Calculated properties

When the (101) surface of Sc3IrSi3 (space group Pnma) is calculated with DFT-r2SCAN, the surface energy is 1.59 J/m^2. We ran r2SCAN+rVV10 on a (11-20) slab of CdIn4P4Se (space group R3m, #160) and found that its surface energy is 0.77 J/m^2. We ran r2SCAN+rVV10 on a (120) slab of ordered CdSe0.25S0.75 (space group Pmn21, #31) and found that its surface energy is 0.51 J/m^2. When a (201) slab of PtAs2 (space group Pa-3, #205) is calculated with DFT-r2SCAN (remark: may be polar), the surface energy is 1.53 J/m^2. We ran DFT-r2SCAN on a (10-11) slab of Li12Ag6In (space group R-3, #148) and found that its surface energy is 0.69 J/m^2. We ran DFT-r2SCAN on a (100) slab of YMg8Cu4 (space group I4/mmm, #139) and found that its surface energy is 1.00 J/m^2. We ran DFT-r2SCAN on a (211) slab of Y4Si3 (space group I-43d, #220) and found that its surface energy is 1.34 J/m^2. We ran DFT-r2SCAN on a (20-3) slab of ordered GdIn0.125Al0.875O3 (space group P-1, #2) and found that its surface energy is 1.50 J/m^2. We ran r2SCAN+rVV10 on a (011) slab of K2CuNbSe4 (space group Fddd, #70) and found that its surface energy is 0.23 J/m^2. We ran DFT-r2SCAN on a (11-21) slab of HoPdIn (space group P-62m, #189) and found that its surface energy is 1.16 J/m^2. We ran DFT-r2SCAN on a (01-12) slab of SrHf(BO3)2 (space group R-3, #148) and found that its surface energy is 0.78 J/m^2. We ran DFT-r2SCAN on a (110) slab of RbBiO2 (space group C2/c, #15) and found that its surface energy is 0.26 J/m^2. When a (021) slab of ordered Sc0.125Al0.875N (space group Cm, #8) is calculated with DFT-r2SCAN, the surface energy is 2.13 J/m^2. When a (100) slab of LiHgAsO4 (space group Pnma, #62) is calculated with DFT-r2SCAN, the surface energy is 0.38 J/m^2. We ran DFT-r2SCAN on the (010) surface of SrAg2 (space group Imma) and found that its surface energy is 0.76 J/m^2. We ran r2SCAN+rVV10 on a (001) slab of Au6InAl2 (space group C2/c, #15) and found that its surface energy is 0.97 J/m^2. When a (001) slab of Pd5PbSe2 (space group I4/mmm, #139) is calculated with r2SCAN+rVV10, the surface energy is 0.28 J/m^2. We ran DFT-r2SCAN on a (11-23) slab of Cd4BeTe5 (space group R3m, #160) and found that its surface energy is 0.28 J/m^2. We ran DFT-r2SCAN on a (301) slab of La2MgSi2 (space group P4/mbm, #127) and found that its surface energy is 1.14 J/m^2. When a (101) slab of perovskite DyRhO3 is calculated with DFT-r2SCAN (remark: may be polar), the surface energy is 2.04 J/m^2. When a (010) slab of AlSiCN (space group Pmc21, #26) is calculated with DFT-r2SCAN, the surface energy is 2.29 J/m^2. We ran DFT-r2SCAN on a (100) slab of Y12Cu5Bi (space group Immm, #71) and found that its surface energy is 1.04 J/m^2. When a (231) slab of MnPt4 (space group I4/m, #87) is calculated with DFT-r2SCAN, the surface energy is 1.80 J/m^2. When the (011) surface of GdZn3 (space group Pnma) is calculated with DFT-r2SCAN, the surface energy is 1.27 J/m^2. We ran DFT-r2SCAN on a (-131) slab of CaMg8Zn15S24 (space group P1, #1) and found that its surface energy is 0.53 J/m^2. We ran DFT-r2SCAN on a (01-15) slab of Li2ZrTeO6 (space group R3, #146) and found that its surface energy is 1.42 J/m^2. When the (001) surface of MgSnN2 (space group Pna21) is calculated with DFT-r2SCAN (remark: may be polar), the surface energy is 1.63 J/m^2. We ran DFT-PBEsol on a (001) slab of Sc3Se2S2 (space group C2/m, #12) and found that its surface energy is 0.48 J/m^2. When a (001) slab of Mg36Ir17Ag (space group P4/mmm, #123) is calculated with DFT-r2SCAN, the surface energy is 0.60 J/m^2. When a (112) slab of scheelite-type ZrGeO4 is calculated with r2SCAN+rVV10, the surface energy is 1.70 J/m^2. When a (221) slab of Ag4Cd3Sn (space group Pmma, #51) is calculated with DFT-r2SCAN, the surface energy is 0.68 J/m^2. When a (110) slab of Th2CN (space group P4/mmm, #123) is calculated with DFT-r2SCAN, the surface energy is 0.98 J/m^2.